An In atom (neighbours O at 2.05, 2.07, 2.18, 2.19 and 2.23 Å; nearest metal In at 3.14 Å; 2.35 Å from the defect) at an O vacancy (charge +2; the missing O was bonded to 3 In; nearest metals In at 2.3 Å, In at 2.4 Å, In at 3.0 Å, Ga at 3.5 Å and In at 3.6 Å) in a-InGaZnO₄ at a low density of 5.53 g/cm³ was studied in HSE06 ΔSCF on r2SCAN geometries (remark: not checked against measurements; a learned potential made the glass; includes a lasting rearrangement of the glass; without the cell's charged background, about 0.2 eV higher per unit of positive charge), where its core-level In 3d binding-energy shift (relative to its element's mean in the defect-free film) equals 0.14 eV.